Calculated properties

According to r²SCAN, Mg2Zn3S2O3 (P1) has a theoretical minimum direct energy gap of 2.244 eV.
At the GGA-PBEsol level, Na2CN2 (C2/m) (-1% biaxial strain in the (001) plane) shows a theoretical minimum direct energy gap of 3.292 eV.
At the GLLB-SC level, Ne (P63/mmc) (at 8 GPa) shows a theoretical minimum direct energy gap of 21.48 eV. In experiments on Ne (solid, Fm-3m) at ambient pressure, the band gap is 21.42 eV (exciton absorption spectrum).
According to HSE, CaGa2Se2Te2 (Cccm) (+2.4% biaxial strain in the (001) plane) has a theoretical minimum direct energy gap of 1.863 eV, a directional harmonic mean hole mass ⟨1/m_h*⟩⁻¹ of 0.555 m_e, a strain-induced change in total energy of 7.886 meV atom⁻¹ and an average in-plane stress (σ_xx + σ_yy)/2 (tensile > 0) of 1.756 GPa.
At the DFT-LDA level, Ga7AlSe5S3 (P3m1) shows a theoretical minimum direct energy gap of 1.195 eV.
At the r²SCAN level, CsBrCl6 (C2/m) shows a theoretical minimum direct energy gap of 1.906 eV.
According to TM, stibnite (diantimony trisulfide) (+2.25% [001]/[010] shear strain) has a theoretical minimum direct energy gap of 1.442 eV. Measurements on unstrained Sb2S3 (Pnma) find a smallest direct gap of 1.72 eV (single crystal, optical absorption).
At the r2SCAN50 level, InGa7Te3Se5 (P3m1) ((0001) in-plane biaxial strain of +3%) shows a theoretical minimum direct energy gap of 2.667 eV.